DFT results

compound	space group	case	method	remark	result
WC	P-6m2	Be migration by the vacancy mechanism, on W's site, paired with a vacancy of W	r²SCAN	not checked against measurements; activation energies built on it missed their lab check	migration barrier (within the (001) plane) 3.37 eV; upper bound on the migration barrier (in all three dimensions) 4.26 eV; top of the highest hop in which the guest moves (above the lowest guest-vacancy pair) 0.68 eV
wurtzite beryllium oxide	-	Zn–vacancy pair moving on the Be sublattice, path: the lowest for long-range travel within one plane, charge -2	GGA-PBEsol	not checked against measurements	migration barrier 1.59 eV
Ni<sub>2</sub>Si (dinickel silicide)	Pnma	Re<sub>i</sub> diffusion, axes b < a < c	PBEsol on r2SCAN geometries	not checked against measurements; the whole cell distorts, so it may depend on the cell's size	migration barrier (along [010]) 2.08 eV; migration barrier (in all three dimensions) 2.20 eV; solution energy at the highest saddle (against bulk Re) 6.19 eV
ZrB<sub>2</sub> (zirconium diboride)	P6/mmm	vacancy-assisted Ca migration, on Zr's site, paired with a vacancy of Zr	PBEsol on r2SCAN geometries	not checked against measurements; activation energies built on it missed their lab check	migration barrier (within the (001) plane) 5.75 eV; upper bound on the migration barrier (in all three dimensions) 8.43 eV; top of the highest hop in which the guest moves (above the lowest guest-vacancy pair) 3.55 eV
diffusion of the interstitial H along the Σ7 (321)[-111] symmetric tilt grain boundary in CsCl-type RuAl	-	-	RPBE	not checked against measurements	migration barrier (along [-111]) 0.43 eV; migration barrier (along [1-45]) 0.61 eV; migration barrier in the easiest direction minus the bulk's 0.24 eV; migration barrier in the easiest direction minus the bulk's, plus the segregation energy -0.17 eV
RuSi	Pm-3m	Fe migration by the vacancy mechanism, on Ru's site, paired with a vacancy of Ru	PBEsol on r2SCAN geometries	not checked against measurements; an upper bound; activation energies built on it missed their lab check	migration barrier (in all three dimensions) 3.93 eV; top of the highest hop in which the guest moves (above the lowest guest-vacancy pair) 3.53 eV
Ni<sub>2</sub>Al<sub>3</sub> intermetallic	P-3m1	vacancy-assisted Ca migration, on Al's site, paired with a vacancy of Al	RPBE on r2SCAN geometries	not checked against measurements; activation energies built on it missed their lab check	migration barrier (within the (001) plane) 2.62 eV; upper bound on the migration barrier (in all three dimensions) 2.91 eV; top of the highest hop in which the guest moves (above the lowest guest-vacancy pair) 2.62 eV
diffusion of the O interstitial or interstitialcy along the Σ3 (112)[1-10] symmetric tilt grain boundary in rock-salt TiN	-	-	RPBE	not checked against measurements	migration barrier (along [1-10]) 2.02 eV; migration barrier (along [11-1]) 3.80 eV; migration barrier in the easiest direction minus the bulk's 1.14 eV; migration barrier in the easiest direction minus the bulk's, plus the segregation energy -4.01 eV
RuTi intermetallic	Pm-3m	vacancy-assisted Rh migration, on Ru's site, paired with a vacancy of Ru	PBEsol on r2SCAN geometries	not checked against measurements; an upper bound; activation energies built on it missed their lab check	migration barrier (in all three dimensions) 4.19 eV; top of the highest hop in which the guest moves (above the lowest guest-vacancy pair) 4.02 eV
IrSi (iridium monosilicide)	Pnma	vacancy-assisted Sn migration, on Si's site, paired with a vacancy of Si, axes b < a < c	optB86b-vdW on r2SCAN geometries	not checked against measurements; an upper bound; activation energies built on it missed their lab check	migration barrier (along [010]) 1.43 eV; upper bound on the migration barrier (in all three dimensions) 2.71 eV; top of the highest hop in which the guest moves (above the lowest guest-vacancy pair) 0.92 eV
CaF2	Fm-3m	Mg migration by the vacancy mechanism, path: the lowest for long-range travel, on Ca's site, paired with a vacancy of Ca, charge -2	DD-r2SCAN	not checked against measurements	migration barrier 1.79 eV; migration volume (positive if pressure raises the barrier) 11.8 Å³; slope of the migration barrier with tensile biaxial strain in the (001) plane (minimum over orientations) -181 meV/%; slope of the migration barrier with tensile biaxial strain in the (001) plane (maximum over orientations) 0 meV/%; slope of the migration barrier with tensile strain under uniaxial stress along [110] (minimum over orientations) -85 meV/%; slope of the migration barrier with tensile strain under uniaxial stress along [110] (maximum over orientations) 85 meV/%
NbC	Fm-3m	Ge migration by the vacancy mechanism, on C's site, paired with a vacancy of C	optB86b-vdW on r2SCAN geometries	not checked against measurements; activation energies built on it missed their lab check	migration barrier (in all three dimensions) 3.24 eV; top of the highest hop in which the guest moves (above the lowest guest-vacancy pair) 3.24 eV